formula  space group  case  theory  relaxation volume in the lowest-energy state [Å3]  relaxation volume at the saddle point [Å3]
aluminum  No. 225  Vac_Al migration, diffusion of a constituent element  r2SCAN  -4.0  -0.3